We ran r²SCAN on monoclinic Th₄Ge₃N₂ (C2/m, #12) and found that its interband part of Im ε(ω) at a photon energy of 0.5 eV is 25, its interband part of Im ε(ω) at a photon energy of 0.75 eV is 24, its interband part of Im ε(ω) at a photon energy of 1 eV is 14, its interband part of Im ε(ω) at a photon energy of 1.25 eV is 14, its interband part of Im ε(ω) at a photon energy of 1.5 eV is 16 and its interband part of Im ε(ω) at a photon energy of 2 eV is 14. We ran r²SCAN on Mg2In7 (P-31m) and found that its interband part of Im ε(ω) at a photon energy of 3 eV is 4.7 and its interband part of Im ε(ω) at a photon energy of 5 eV is 0.95. When triclinic Sn₂In₂Ag₅ (P1̄, #2) is calculated with r²SCAN, the interband part of Im ε(ω) at a photon energy of 0.5 eV is 150, the interband part of Im ε(ω) at a photon energy of 0.75 eV is 94, the interband part of Im ε(ω) at a photon energy of 1 eV is 72, the interband part of Im ε(ω) at a photon energy of 1.25 eV is 46, the interband part of Im ε(ω) at a photon energy of 1.5 eV is 35 and the interband part of Im ε(ω) at a photon energy of 2 eV is 25. We ran r²SCAN on orthorhombic Mg₆Ca₆Ba (Immm, #71) and found that its interband part of Im ε(ω) at a photon energy of 3 eV is 3.9 and its interband part of Im ε(ω) at a photon energy of 5 eV is 3.0. We ran r²SCAN on orthorhombic ZnCu₃Ti (Cmcm, #63) and found that its interband part of Im ε(ω) at a photon energy of 0.5 eV is 43, its interband part of Im ε(ω) at a photon energy of 0.75 eV is 41, its interband part of Im ε(ω) at a photon energy of 1 eV is 40, its interband part of Im ε(ω) at a photon energy of 1.25 eV is 31, its interband part of Im ε(ω) at a photon energy of 1.5 eV is 22 and its interband part of Im ε(ω) at a photon energy of 2 eV is 17. We ran r²SCAN on tetragonal Sn₂PtIrLa (P4/nmm, #129) and found that its interband part of Im ε(ω) at a photon energy of 0.5 eV is 68, its interband part of Im ε(ω) at a photon energy of 0.75 eV is 53, its interband part of Im ε(ω) at a photon energy of 1 eV is 37, its interband part of Im ε(ω) at a photon energy of 1.25 eV is 21, its interband part of Im ε(ω) at a photon energy of 1.5 eV is 14 and its interband part of Im ε(ω) at a photon energy of 2 eV is 11. We ran r²SCAN on PrMgNi4 (F-43m) and found that its interband part of Im ε(ω) at a photon energy of 0.5 eV is 66, its interband part of Im ε(ω) at a photon energy of 0.75 eV is 65, its interband part of Im ε(ω) at a photon energy of 1 eV is 53, its interband part of Im ε(ω) at a photon energy of 1.25 eV is 32, its interband part of Im ε(ω) at a photon energy of 1.5 eV is 30 and its interband part of Im ε(ω) at a photon energy of 2 eV is 17. When SrAu4Zn2 (I4/mmm) is calculated with r²SCAN, the interband part of Im ε(ω) at a photon energy of 3 eV is 6.4 and the interband part of Im ε(ω) at a photon energy of 5 eV is 4.5. When cubic InSc₃P (Pm3̄m, #221) is calculated with r²SCAN, the interband part of Im ε(ω) at a photon energy of 3 eV is 15 and the interband part of Im ε(ω) at a photon energy of 5 eV is 6.8. When orthorhombic GaZrH (Pnma, #62) is calculated with r²SCAN, the interband part of Im ε(ω) at a photon energy of 3 eV is 15 and the interband part of Im ε(ω) at a photon energy of 5 eV is 10. We ran r²SCAN on monoclinic Sn₃GaIn (P2₁/m, #11) and found that its interband part of Im ε(ω) at a photon energy of 0.5 eV is 171, its interband part of Im ε(ω) at a photon energy of 0.75 eV is 124, its interband part of Im ε(ω) at a photon energy of 1 eV is 85, its interband part of Im ε(ω) at a photon energy of 1.25 eV is 56, its interband part of Im ε(ω) at a photon energy of 1.5 eV is 43 and its interband part of Im ε(ω) at a photon energy of 2 eV is 25. When V3Ru7 (Immm) is calculated with r²SCAN, the interband part of Im ε(ω) at a photon energy of 0.5 eV is 111, the interband part of Im ε(ω) at a photon energy of 0.75 eV is 72, the interband part of Im ε(ω) at a photon energy of 1 eV is 85, the interband part of Im ε(ω) at a photon energy of 1.25 eV is 73, the interband part of Im ε(ω) at a photon energy of 1.5 eV is 61 and the interband part of Im ε(ω) at a photon energy of 2 eV is 55. We ran r²SCAN on orthorhombic Ga₅Ru₆V (Immm, #71) and found that its interband part of Im ε(ω) at a photon energy of 0.5 eV is 65, its interband part of Im ε(ω) at a photon energy of 0.75 eV is 43, its interband part of Im ε(ω) at a photon energy of 1 eV is 31, its interband part of Im ε(ω) at a photon energy of 1.25 eV is 20, its interband part of Im ε(ω) at a photon energy of 1.5 eV is 19 and its interband part of Im ε(ω) at a photon energy of 2 eV is 21. When orthorhombic Zn₅Ir₂La (Immm, #71) is calculated with r²SCAN, the interband part of Im ε(ω) at a photon energy of 3 eV is 8.7 and the interband part of Im ε(ω) at a photon energy of 5 eV is 6.4. When tetragonal InAuBa₂ (P4/mmm, #123) is calculated with r²SCAN, the interband part of Im ε(ω) at a photon energy of 3 eV is 6.0 and the interband part of Im ε(ω) at a photon energy of 5 eV is 4.0. When cubic AuNiTa₆ (Pm3̄, #200) is calculated with r²SCAN, the interband part of Im ε(ω) at a photon energy of 0.5 eV is 77, the interband part of Im ε(ω) at a photon energy of 0.75 eV is 66, the interband part of Im ε(ω) at a photon energy of 1 eV is 64, the interband part of Im ε(ω) at a photon energy of 1.25 eV is 49, the interband part of Im ε(ω) at a photon energy of 1.5 eV is 38 and the interband part of Im ε(ω) at a photon energy of 2 eV is 35. We ran r²SCAN on hexagonal Sn₃Lu₅O (P6₃/mcm, #193) and found that its interband part of Im ε(ω) at a photon energy of 0.5 eV is 39, its interband part of Im ε(ω) at a photon energy of 0.75 eV is 21, its interband part of Im ε(ω) at a photon energy of 1 eV is 25, its interband part of Im ε(ω) at a photon energy of 1.25 eV is 19, its interband part of Im ε(ω) at a photon energy of 1.5 eV is 16 and its interband part of Im ε(ω) at a photon energy of 2 eV is 16. When orthorhombic SnAgTeSe₄ (Imma, #74) is calculated with r²SCAN+rVV10, the interband part of Im ε(ω) at a photon energy of 0.5 eV is 11, the interband part of Im ε(ω) at a photon energy of 0.75 eV is 10, the interband part of Im ε(ω) at a photon energy of 1 eV is 4.1, the interband part of Im ε(ω) at a photon energy of 1.25 eV is 8.3, the interband part of Im ε(ω) at a photon energy of 1.5 eV is 8.2 and the interband part of Im ε(ω) at a photon energy of 2 eV is 14. We ran r²SCAN on tetragonal Bi₃Pd₄Sr₂As (P4̄m2, #115) and found that its interband part of Im ε(ω) at a photon energy of 3 eV is 7.3 and its interband part of Im ε(ω) at a photon energy of 5 eV is 7.3. We ran r²SCAN on tetragonal AgRu₂Zr₃ (P4/mmm, #123) and found that its interband part of Im ε(ω) at a photon energy of 0.5 eV is 41, its interband part of Im ε(ω) at a photon energy of 0.75 eV is 36, its interband part of Im ε(ω) at a photon energy of 1 eV is 47, its interband part of Im ε(ω) at a photon energy of 1.25 eV is 36, its interband part of Im ε(ω) at a photon energy of 1.5 eV is 28 and its interband part of Im ε(ω) at a photon energy of 2 eV is 20. We ran r²SCAN on tetragonal Ga₅Co₂Hf (I4/mmm, #139) and found that its interband part of Im ε(ω) at a photon energy of 3 eV is 17 and its interband part of Im ε(ω) at a photon energy of 5 eV is 13. We ran r²SCAN on tetragonal AgPt₉Nb₂ (P4/mmm, #123) and found that its interband part of Im ε(ω) at a photon energy of 3 eV is 28 and its interband part of Im ε(ω) at a photon energy of 5 eV is 7.3. When monoclinic Ti₅TlSe₈ (C2/m, #12) is calculated with r²SCAN, the interband part of Im ε(ω) at a photon energy of 3 eV is 7.6 and the interband part of Im ε(ω) at a photon energy of 5 eV is 9.1. We ran r²SCAN on CaPd2SbH (Cmcm) and found that its interband part of Im ε(ω) at a photon energy of 3 eV is 9.1 and its interband part of Im ε(ω) at a photon energy of 5 eV is 5.2. When tetragonal ZnPd₄Ba₂As₃ (P4̄m2, #115) is calculated with r²SCAN, the interband part of Im ε(ω) at a photon energy of 3 eV is 6.6 and the interband part of Im ε(ω) at a photon energy of 5 eV is 6.3. When Ta4NiGe (I422) is calculated with r²SCAN, the interband part of Im ε(ω) at a photon energy of 3 eV is 17 and the interband part of Im ε(ω) at a photon energy of 5 eV is 10. We ran r²SCAN on Zr3Sn4Sb2 (C2) and found that its interband part of Im ε(ω) at a photon energy of 0.5 eV is 61, its interband part of Im ε(ω) at a photon energy of 0.75 eV is 46, its interband part of Im ε(ω) at a photon energy of 1 eV is 39, its interband part of Im ε(ω) at a photon energy of 1.25 eV is 36, its interband part of Im ε(ω) at a photon energy of 1.5 eV is 32 and its interband part of Im ε(ω) at a photon energy of 2 eV is 31. We ran r²SCAN on monoclinic Sn₂PdRhLa (P2₁/m, #11) and found that its interband part of Im ε(ω) at a photon energy of 0.5 eV is 81, its interband part of Im ε(ω) at a photon energy of 0.75 eV is 47, its interband part of Im ε(ω) at a photon energy of 1 eV is 33, its interband part of Im ε(ω) at a photon energy of 1.25 eV is 20, its interband part of Im ε(ω) at a photon energy of 1.5 eV is 14 and its interband part of Im ε(ω) at a photon energy of 2 eV is 10. When hexagonal Ti₅SiSb₃ (P6₃/mcm, #193) is calculated with r²SCAN, the interband part of Im ε(ω) at a photon energy of 3 eV is 13 and the interband part of Im ε(ω) at a photon energy of 5 eV is 11. We ran r²SCAN on tetragonal Al₈Au₄BaSi (I4/mmm, #139) and found that its interband part of Im ε(ω) at a photon energy of 3 eV is 15 and its interband part of Im ε(ω) at a photon energy of 5 eV is 6.8. When monoclinic SnY₅Se₅ (C2/m, #12) is calculated with r²SCAN+rVV10, the interband part of Im ε(ω) at a photon energy of 3 eV is 5.2 and the interband part of Im ε(ω) at a photon energy of 5 eV is 6.6. When cubic PtRuMgSc (F4̄3m, #216) is calculated with r²SCAN, the interband part of Im ε(ω) at a photon energy of 3 eV is 9.8 and the interband part of Im ε(ω) at a photon energy of 5 eV is 10.